Computed values

DFT (r2SCAN) predicts that In3GaAl4SbAs7 [Pm] (+1.2% biaxial strain in the (100) plane) has an elastic strain energy of 2.547 meV atom⁻¹ and a ⟨σ∥⟩ (tension positive) of 1.335 GPa.
PET-OMAD-S (machine-learned potential) predicts that ZnRhSi2 [P4/nmm] (+3% uniaxial strain along [010]) has a volume of 14.3 Å3/atom.
DFT (LDA) gives HfTiVS6 [P3m1] (remark: doubtful: it includes the strain energy of another functional's geometry) an E_f of -1.33 eV atom⁻¹.
DFT (r2SCAN) predicts that NaLaTi2O6 [P4/mmm] (+0.8% uniaxial strain along [110]) has an average lateral strain of -0.206 %.
DFT-PBEsol predicts that Ba3Fe3Si2TaO14 [P321] (spins 120° order) has a mean NN distance of 1.870 Å.
vdW-DF3-opt1 predicts that SnWS2Se2 [P-3m1] has an electronic density of states near the Fermi level (within about 0.2 eV) of 0.269 states/eV per atom.
EAM (force field) gives FeCo4Ni4 [I4/mmm] a shear modulus (VRH average) of 68.54 GPa, an aggregate Young's modulus Y (VRH) of 181.6 GPa, a C11 of 297.0 GPa, a C12 of 70.91 GPa, a C13 of 149.8 GPa and a C33 of 216.7 GPa.
AM05 predicts that Ni2CuIn4 [R-3m] has an electronic density of states near the Fermi level (within about 0.2 eV) of 0.532 states/eV per atom.
DFT (r2SCAN) predicts that Zr2MgN [Cmcm] has a B0 of 107 GPa.
hybrid DFT (HSE06) gives Ga4SnSb2Te [Fmm2] (biaxial ε∥ = +2.4%, (001) plane) a volume of 30.3 Å3/atom.
DFT (r2SCAN) gives zinc metasilicate [Pnma] a hole effective mass (harmonic mean over directions) of 1.963 m₀ and a median of the optical transition energies of 12.80 eV.
MACE-MPA-0 (machine-learned potential) predicts that Cr2GaN [R3m] has an E_f of -0.35 eV atom⁻¹.
hybrid DFT (HSE06) gives neptunium phosphide [Pm-3m] a calculated band-gap energy of 0.00 eV.
PBEsol+DMFT gives Rb3RhClF5 [Cm] a highest long-lived on-site d-electron moment in the paramagnetic (PM) phase of 0.000 μB and a maximum instantaneous local moment of a d shell of 0.861 μB.
SevenNet-l3i5 (machine-learned potential) gives U2NiZnSn2 [P-6m2] (biaxial ε∥ = +2%, (0001) plane) an elastic strain energy of 9.919 meV atom⁻¹ and a ⟨σ∥⟩ (tension positive) of 3.933 GPa.
DFT-PBEsol predicts that La2AlLuO6 [Pm] (+2% uniaxial strain along [001], other dimensions held) has a calculated band-gap energy of 3.24 eV.